crystal & case & method & remark & result \\
\hline
ZrO$_2$ (polar orthorhombic Pca2₁) doped with Sc on 6.25% of the cation sublattice and charge-balanced by vacancies on 1.56% of O sites & (111) layer strained biaxially by +3%, random alloy modelled by a single Zr$_{30}$Sc$_2$O$_{63}$ SQS, no domain walls, long axis as 1 and polarization direction as 3, fluorite taken as the nonpolar reference & r²SCAN+rVV10 & not checked against measurements; the polar phase is strongly distorted & piezoelectric constant d33,f of a clamped film (along its normal) 7.48 pm/V \\
Hf$_{0.5}$Zr$_{0.5}$O$_2$ (polar orthorhombic Pca2₁) doped with Zn on 3.12% of the cation sublattice and charge-balanced by vacancies on 1.56% of O sites & (001) layer strained biaxially by +2%, random alloy modelled by a single Zr$_{16}$Hf$_{15}$ZnO$_{63}$ SQS, no domain walls, long axis as 1 and polarization direction as 3, fluorite taken as the nonpolar reference & DFT-PBEsol & not checked against measurements & piezoelectric constant d33,f of a clamped film (along its normal) -5.59 pm/V \\
gallium-doped wurtzite Al$_{0.67}$Sc$_{0.33}$N (8.33% of cation sites) & single-domain (0001) epitaxial film, +2% biaxial strain, alloy modeled by one Al$_{28}$Sc$_{16}$Ga$_4$N$_{48}$ SQS & DFT-PBEsol & the same calculation in r2SCAN+rVV10 missed its lab check & piezoelectric constant d33,f of a clamped film (along its normal) 24.29 pm/V \\
gallium-doped wurtzite Al$_{0.67}$Sc$_{0.33}$N (16.7% of cation sites) & single-domain (0001) epitaxial film, 0% biaxial strain, alloy modeled by one Al$_{24}$Sc$_{16}$Ga$_8$N$_{48}$ SQS & DFT-PBEsol & the same calculation in r2SCAN+rVV10 missed its lab check & piezoelectric constant d33,f of a clamped film (along its normal) 12.33 pm/V \\
wurtzite AlN with Mg on 8.33% of the cation sites and Ti on 8.33% of the cation sites & (0001) film at +3% biaxial strain, one quasi-random Al40Mg4Ti4N48 cell, single domain & DFT (LDA) & the same calculation in r2SCAN+rVV10 missed its lab check & piezoelectric constant d33,f of a clamped film (along its normal) 15.37 pm/V \\
chromium-doped wurtzite AlN (16.7% of cation sites) & zero stress, one Al$_{40}$Cr$_8$N$_{48}$ special quasirandom structure (SQS), single-domain & DFT-HSE06 & the same calculation in r2SCAN+rVV10 missed its lab check & piezoelectric constant d33,f of a clamped film (along c) 7.71 pm/V \\
gadolinium-doped wurtzite AlN (33.3% of cation sites) & single-domain (0001) epitaxial film, 0% biaxial strain, alloy modeled by one Al$_{32}$Gd$_{16}$N$_{48}$ SQS & r²SCAN+rVV10 & this method missed its lab check & piezoelectric constant d33,f of a clamped film (along its normal) 7.60 pm/V \\
wurtzite AlN with Sc on 41.7% of the cation sites & (0001) film at +2% biaxial strain, one quasi-random Al28Sc20N48 cell, single domain & DFT (LDA) & not checked against measurements; functionals disagree widely & piezoelectric constant d33,f of a clamped film (along its normal) 55.58 pm/V \\
lanthanum-doped wurtzite AlN (8.33% of cation sites) & single-domain (0001) epitaxial film, +1% biaxial strain, alloy modeled by one Al$_{44}$La$_4$N$_{48}$ SQS & DFT-PBEsol & the same calculation in r2SCAN+rVV10 missed its lab check & piezoelectric constant d33,f of a clamped film (along its normal) 6.31 pm/V \\
polar orthorhombic (Pca21) HfO2 with W on 12.5% of the cation sites and compensating vacancies on 6.25% of the cation sites & stress-free, one quasi-random Hf26W4O64 cell, single domain, axis 1 the long one and 3 along the polarization as counted from fluorite & r²SCAN+rVV10 & not checked against measurements & piezoelectric constant d33,f of a clamped film (along c) -5.52 pm/V \\
Hf$_{0.5}$Zr$_{0.5}$O$_2$ (polar orthorhombic Pca2₁) doped with Y on 6.25% of the cation sublattice and charge-balanced by vacancies on 1.56% of O sites & (001) layer strained biaxially by -2%, random alloy modelled by a single Hf$_{15}$Zr$_{15}$Y$_2$O$_{63}$ SQS, no domain walls, long axis as 1 and polarization direction as 3, fluorite taken as the nonpolar reference & r²SCAN+rVV10 & not checked against measurements & piezoelectric constant d33,f of a clamped film (along its normal) -2.25 pm/V \\
wurtzite GaN with Mg on 8.33% of the cation sites and Ti on 8.33% of the cation sites & (0001) film at 0% biaxial strain, one quasi-random Ga40Mg4Ti4N48 cell, single domain & r²SCAN+rVV10 & this method missed its lab check & piezoelectric constant d33,f of a clamped film (along its normal) 2.91 pm/V \\
polar orthorhombic (Pca21) Hf0.5Zr0.5O2 with Ce on 6.25% of the cation sites & (001) film at -1% biaxial strain, one quasi-random Hf15Zr15Ce2O64 cell, single domain, axis 1 the long one and 3 along the polarization as counted from fluorite & DFT-PBEsol & not checked against measurements & piezoelectric constant d33,f of a clamped film (along its normal) -3.18 pm/V \\
Pca2₁ ZrO$_2$ with 12.5% Ce on the cation sites & (111) layer strained biaxially by +2%, random alloy modelled by a single Zr$_{28}$Ce$_4$O$_{64}$ SQS, no domain walls, long axis as 1 and polarization direction as 3, fluorite taken as the nonpolar reference & DFT (LDA) & not checked against measurements & piezoelectric constant d33,f of a clamped film (along its normal) 0.42 pm/V \\
ZrO$_2$ in the polar orthorhombic Pca2_1 phase & (011) layer strained biaxially by +3%, no domain walls, long axis as 1 and polarization direction as 3, fluorite taken as the nonpolar reference & DFT-PBEsol & not checked against measurements & piezoelectric constant d33,f of a clamped film (along its normal) -3.79 pm/V \\
polar orthorhombic (Pca21) HfO2 & (011) film at 0% biaxial strain, single domain, axis 1 the long one and 3 along the polarization as counted from fluorite & DFT (LDA) & not checked against measurements & piezoelectric constant d33,f of a clamped film (along its normal) -1.31 pm/V \\